compound  symmetry  theory  remark  heat of formation [eV atom⁻¹]
NbZr₂CGe₂  No. 119  PBE  doubtful: it includes the strain energy of another functional's geometry  0.19
Li₂Dy₃Ni₂  No. 57  PBE  -  -0.15